Computed values

compound & symmetry & system & theory & remark & strain energy [meV/atom] \\
\hline
phi-In$_2$Ag & I4/mcm & -3% (110) biaxial strain & HISS & doubtful & 7.194 \\
orthorhombic Mo$_9$W$_2$Nb & Immm & +1.5% (010) biaxial strain & r2SCAN & doubtful & 9.687 \\